transition-state theory on HSE06-D3(BJ)//r2SCAN+rVV10 run on amorphous SiO2 with 4.1 OH per nm², reaction O-H* + Ru(EtCp)2 → O-Ru(EtCp)* + EtCpH (Ru(EtCp)2 = bis(ethylcyclopentadienyl)ruthenium) at a full inhibitor layer of pivalic acid (bound by tBuCOOH + OH* → C5H9O2* + H2O; 2.8 per nm²), 1.45 nm² cell, gas at 10 Pa (remark: not checked against measurements; one patch of a glass that a learned potential made; the slab has a lower form; with estimated vibrations) finished: log10 of the net rate per site in s⁻¹, ignoring competing reactions (150 °C) = -38.8, log10 of the net rate per site in s⁻¹, ignoring competing reactions (250 °C) = -32.0, log10 of the net rate per site in s⁻¹, ignoring competing reactions (350 °C) = -27.4